RuZn2Si (10-10) in P63/mmc (film thickness 10.3 Å) was studied in DFT (PBEsol) (remark: doubtful), where its average DOS within approximately ±0.2 eV of the Fermi level equals 0.435 states/eV per atom.